Formula & Space group & Method & Result \\
\hline
Fr₂VCl₆ & I4/mmm, no. 139 & r²SCAN+U+rVV10 & electron effective mass for density of states calculations 1.8 m_e; N_C (300 K) 6.3e+19 cm⁻³; E(next same-spin CB) − E(lowest CB) 0.14 eV; separation between the spin-up and spin-down conduction band minima 0.82 eV; hole effective mass 7.0 m_e; valence band DOS mass 5.6 m_e \\
PtO₂N₂ & R3̄m, no. 166 & r²SCAN+rVV10 & electron effective mass for density of states calculations 12 m_e; N_C (300 K) 1.1e+21 cm⁻³; spacing of the two lowest CBs 0.83 eV; hole effective mass 4.1 m_e; valence band DOS mass 16 m_e; effective DOS N_v (T = 300 K) 1.6e+21 cm⁻³ \\
Al₂P₂Se₆ & R3, no. 146 & r²SCAN+rVV10 & electron effective mass for density of states calculations 0.39 m_e; N_C (300 K) 6.1e+18 cm⁻³; spacing of the two lowest CBs 1.13 eV; hole effective mass 0.66 m_e; valence band DOS mass 4.3 m_e; effective DOS N_v (T = 300 K) 2.2e+20 cm⁻³ \\
C₁₁H₁₂N₆O₃ & Cc, no. 9 & r²SCAN+rVV10 & electron effective mass for density of states calculations 6.6 m_e; N_C (300 K) 4.3e+20 cm⁻³; spacing of the two lowest CBs 0.02 eV; hole effective mass 4.9 m_e; valence band DOS mass 7.7 m_e; effective DOS N_v (T = 300 K) 5.4e+20 cm⁻³ \\
C₁₄H₁₃BrN₂OS & P1̄, no. 2 & r²SCAN+rVV10 & electron effective mass for density of states calculations 11 m_e; N_C (300 K) 9.6e+20 cm⁻³; spacing of the two lowest CBs 0.02 eV; hole effective mass 4.4 m_e; valence band DOS mass 6.0 m_e; effective DOS N_v (T = 300 K) 3.7e+20 cm⁻³ \\
FrRb₂Br₃ & P3̄m1, no. 164 & r²SCAN+rVV10 & electron effective mass for density of states calculations 0.37 m_e; N_C (300 K) 5.7e+18 cm⁻³; spacing of the two lowest CBs 1.34 eV; hole effective mass 4.0 m_e; valence band DOS mass 6.6 m_e; effective DOS N_v (T = 300 K) 4.3e+20 cm⁻³ \\
Rb₃Sr₂USe₆ & C2/m, no. 12 & r²SCAN+rVV10 & electron effective mass for density of states calculations 5.3 m_e; N_C (300 K) 3.1e+20 cm⁻³; E(next same-spin CB) − E(lowest CB) 0.00 eV; valence band DOS mass 21 m_e; effective DOS N_v (T = 300 K) 2.4e+21 cm⁻³; E(VB) − E(VB−1) in the spin channel of the valence-band maximum 0.19 eV \\
Tl₂RuBr₂Cl₄ & C2/m, no. 12 & r²SCAN+rVV10 & electron effective mass for density of states calculations 2.4 m_e; N_C (300 K) 9.4e+19 cm⁻³; E(next same-spin CB) − E(lowest CB) 0.08 eV; hole effective mass 2.7 m_e; valence band DOS mass 3.9 m_e; effective DOS N_v (T = 300 K) 1.9e+20 cm⁻³ \\
Ba₆TeSe₂S₃ & C2/m, no. 12 & r²SCAN+rVV10 & electron effective mass for density of states calculations 1.0 m_e; N_C (300 K) 2.6e+19 cm⁻³; spacing of the two lowest CBs 0.49 eV; hole effective mass 0.77 m_e; valence band DOS mass 1.1 m_e; effective DOS N_v (T = 300 K) 3.1e+19 cm⁻³ \\
Cs₃Hg₂F₇ & I4/mmm, no. 139 & r2SCAN & electron effective mass for density of states calculations 0.55 m_e; N_C (300 K) 1e+19 cm⁻³; spacing of the two lowest CBs 1.21 eV; hole effective mass 1.5 m_e; valence band DOS mass 5.0 m_e; effective DOS N_v (T = 300 K) 2.8e+20 cm⁻³ \\
RbK₅O₃ & C2/m, no. 12 & r²SCAN+rVV10 & electron effective mass for density of states calculations 0.41 m_e; N_C (300 K) 6.7e+18 cm⁻³; spacing of the two lowest CBs 1.71 eV; hole effective mass 4.9 m_e; valence band DOS mass 11 m_e; effective DOS N_v (T = 300 K) 8.9e+20 cm⁻³ \\
Ag₂MgSiTe₄ & I4̄2m, no. 121 & r²SCAN+rVV10 & electron effective mass for density of states calculations 0.18 m_e; N_C (300 K) 1.8e+18 cm⁻³; spacing of the two lowest CBs 0.87 eV; hole effective mass 0.61 m_e; valence band DOS mass 1.2 m_e; effective DOS N_v (T = 300 K) 3.4e+19 cm⁻³ \\
PbTiO3 & P2/c & r2SCAN & electron effective mass for density of states calculations 1.4 m_e; N_C (300 K) 4.3e+19 cm⁻³; spacing of the two lowest CBs 0.29 eV; hole effective mass 1.2 m_e; valence band DOS mass 1.4 m_e; effective DOS N_v (T = 300 K) 4.3e+19 cm⁻³ \\
Ag₂CdBr₂Cl₂ & Pmn2₁, no. 31 & r²SCAN+rVV10 & electron effective mass for density of states calculations 0.34 m_e; N_C (300 K) 5e+18 cm⁻³; spacing of the two lowest CBs 1.73 eV; hole effective mass 1.9 m_e; valence band DOS mass 3.3 m_e; effective DOS N_v (T = 300 K) 1.5e+20 cm⁻³ \\
Ba₂MnUO₆ & Fm3̄m, no. 225 & r²SCAN+U & electron effective mass for density of states calculations 35 m_e; N_C (300 K) 5.2e+21 cm⁻³; E(next same-spin CB) − E(lowest CB) 0.76 eV; separation between the spin-up and spin-down conduction band minima 0.21 eV; hole effective mass 3.2 m_e; valence band DOS mass 11 m_e \\
Yb2Te4O11 & C2/c & r2SCAN & electron effective mass for density of states calculations 26 m_e; N_C (300 K) 3.3e+21 cm⁻³; E(next same-spin CB) − E(lowest CB) 0.00 eV; separation between the spin-up and spin-down conduction band minima 3.18 eV; hole effective mass 3.1 m_e; valence band DOS mass 2.3 m_e \\
NaV4O10 & P-1 & r²SCAN+U & electron effective mass for density of states calculations 16 m_e; N_C (300 K) 1.7e+21 cm⁻³; E(next same-spin CB) − E(lowest CB) 0.00 eV; hole effective mass 25 m_e; valence band DOS mass 10 m_e; effective DOS N_v (T = 300 K) 8.4e+20 cm⁻³ \\
PbYInBr₆ & P3̄1c, no. 163 & r²SCAN+rVV10 & electron effective mass for density of states calculations 4.6 m_e; N_C (300 K) 2.5e+20 cm⁻³; spacing of the two lowest CBs 0.00 eV; hole effective mass 1.5 m_e; valence band DOS mass 1.6 m_e; effective DOS N_v (T = 300 K) 5.3e+19 cm⁻³ \\
Cs₆BrCl₅ & C2/m, no. 12 & r²SCAN+rVV10 & electron effective mass for density of states calculations 0.41 m_e; N_C (300 K) 6.5e+18 cm⁻³; spacing of the two lowest CBs 1.07 eV; hole effective mass 5.7 m_e; valence band DOS mass 16 m_e; effective DOS N_v (T = 300 K) 1.5e+21 cm⁻³ \\
Zn₂Ti₃O₈ & C2/m, no. 12 & r2SCAN & electron effective mass for density of states calculations 1.8 m_e; N_C (300 K) 6e+19 cm⁻³; spacing of the two lowest CBs 0.47 eV; hole effective mass 2.3 m_e; valence band DOS mass 4.0 m_e; effective DOS N_v (T = 300 K) 2e+20 cm⁻³ \\
Gd₃CBr₅ & P1̄, no. 2 & r²SCAN+rVV10 & electron effective mass for density of states calculations 5.4 m_e; N_C (300 K) 3.1e+20 cm⁻³; E(next same-spin CB) − E(lowest CB) 0.18 eV; hole effective mass 1.7 m_e; valence band DOS mass 2.8 m_e; effective DOS N_v (T = 300 K) 1.2e+20 cm⁻³ \\
Rb₂SmInI₆ & R3, no. 146 & r²SCAN+rVV10 & electron effective mass for density of states calculations 2.0 m_e; N_C (300 K) 7.2e+19 cm⁻³; spacing of the two lowest CBs 0.19 eV; hole effective mass 1.1 m_e; valence band DOS mass 1.9 m_e; effective DOS N_v (T = 300 K) 6.5e+19 cm⁻³ \\
NH4SbO2 & P21/c & r²SCAN+rVV10 & electron effective mass for density of states calculations 1.4 m_e; N_C (300 K) 4.1e+19 cm⁻³; spacing of the two lowest CBs 0.00 eV; hole effective mass 2.0 m_e; valence band DOS mass 3.1 m_e; effective DOS N_v (T = 300 K) 1.3e+20 cm⁻³ \\
CaLaMnRuO6 & Pc & r²SCAN+U & electron effective mass for density of states calculations 0.56 m_e; N_C (300 K) 1.1e+19 cm⁻³; E(next same-spin CB) − E(lowest CB) 0.02 eV; separation between the spin-up and spin-down conduction band minima 2.04 eV; hole effective mass 0.80 m_e; valence band DOS mass 1.7 m_e \\
RbNa2I3 & Immm & r²SCAN+rVV10 & electron effective mass for density of states calculations 0.32 m_e; N_C (300 K) 4.6e+18 cm⁻³; spacing of the two lowest CBs 1.37 eV; hole effective mass 1.5 m_e; valence band DOS mass 3.2 m_e; effective DOS N_v (T = 300 K) 1.4e+20 cm⁻³ \\
MgTaNbO6 & P21212 & r2SCAN & electron effective mass for density of states calculations 16 m_e; N_C (300 K) 1.6e+21 cm⁻³; spacing of the two lowest CBs 0.00 eV; hole effective mass 5.1 m_e; valence band DOS mass 5.7 m_e; effective DOS N_v (T = 300 K) 3.4e+20 cm⁻³ \\
Rb2NaMoF6 & Fm-3m & r²SCAN+U & electron effective mass for density of states calculations 0.32 m_e; N_C (300 K) 4.5e+18 cm⁻³; E(next same-spin CB) − E(lowest CB) 0.86 eV; separation between the spin-up and spin-down conduction band minima 0.25 eV; hole effective mass 12 m_e; valence band DOS mass 19 m_e \\
Cs₂BeBr₄ & Pnma, no. 62 & r²SCAN+rVV10 & electron effective mass for density of states calculations 0.35 m_e; N_C (300 K) 5.2e+18 cm⁻³; spacing of the two lowest CBs 0.70 eV; hole effective mass 3.8 m_e; valence band DOS mass 8.1 m_e; effective DOS N_v (T = 300 K) 5.7e+20 cm⁻³ \\
C₁₄H₁₃BN₆ORuS & P1̄, no. 2 & r²SCAN+rVV10 & electron effective mass for density of states calculations 10 m_e; N_C (300 K) 8.4e+20 cm⁻³; spacing of the two lowest CBs 0.06 eV; hole effective mass 43 m_e; valence band DOS mass 11 m_e; effective DOS N_v (T = 300 K) 9.2e+20 cm⁻³ \\
CsK₅Ru₂O₉ & Pnma, no. 62 & r2SCAN & electron effective mass for density of states calculations 22 m_e; N_C (300 K) 2.6e+21 cm⁻³; E(next same-spin CB) − E(lowest CB) 0.00 eV; valence band DOS mass 24 m_e; effective DOS N_v (T = 300 K) 3e+21 cm⁻³; E(VB) − E(VB−1) in the spin channel of the valence-band maximum 0.00 eV \\
Na₃TbBi₂S₆ & C2/m, no. 12 & r2SCAN & electron effective mass for density of states calculations 1.5 m_e; N_C (300 K) 4.7e+19 cm⁻³; spacing of the two lowest CBs 0.77 eV; hole effective mass 0.70 m_e; valence band DOS mass 1.3 m_e; effective DOS N_v (T = 300 K) 3.5e+19 cm⁻³ \\
ErMn₂O₅ & Pbam, no. 55 & r²SCAN+U & electron effective mass for density of states calculations 4.5 m_e; N_C (300 K) 2.4e+20 cm⁻³; E(next same-spin CB) − E(lowest CB) 0.00 eV; hole effective mass 6.5 m_e; valence band DOS mass 6.8 m_e; effective DOS N_v (T = 300 K) 4.5e+20 cm⁻³ \\